According to r²SCAN, Sr2FeAlO6 in P4/mmm has a DOS within ~0.4 eV of EF of 0.270 states/eV per atom, a near-EF spin polarization of -35.84 % and a max. atomic spin moment ms of 2.926 μ_B.
According to r²SCAN, the neutral Li interstitial in orthorhombic Ti2LaNaO6 in No. 31 (40-atom simulation cell, with respect to the elemental phases) has a formation enthalpy of 0.0 eV.